DFT results

AlBP2 (#160) | PBEsol | lowest zone-center optical phonon frequency (negative if imaginary) 129.8 1/cm
sodium thallium oxide NaTlO2 (#166), at 3 GPa | PBEsol | hole effective mass (harmonic mean over directions) 1.073 m_0
ZnO (F-43m), -2.4% uniaxial strain along [110] | rigid-ion Morse (force field) | E_strained − E_unstrained 2.338 meV atom⁻¹ | tension-positive uniaxial stress -2.748 GPa
CaPb2Bi2 (P-3m1) | PET-OMAD-S (machine-learned potential) | formation energy per atom -0.24 eV per atom
ordered Sc0.5In0.5N (#160) | r2SCAN+rVV10 | average electron effective mass 0.21 m_0
fluorite-type strontium dichloride (#225), -0.5% biaxial strain in the (110) plane | PBEsol | density 3.201 g/cm^3 | average nearest-neighbor distance 2.983 Å | smallest first-neighbour distance of chlorine 2.983 Å | maximum distance from Cl to its first-shell neighbors 2.995 Å | lattice strain perpendicular to the (110) planes 0.506 %; vs experiment: unstrained SrCl2 (cubic, Fm-3m): density = 3.052 g/cm³ (298 K)
ordered Ga0.5Al0.5Sb (#122) | PBEsol (remark: doubtful) | average electron effective mass 0.05 m_0
zinc-blende CdTe (F-43m), +3% biaxial strain in the (001) plane, other dimensions held | revPBE+D3(BJ) | E_strained − E_unstrained 16.24 meV atom⁻¹ | mean in-plane stress σ∥ (positive = tensile) 2.386 GPa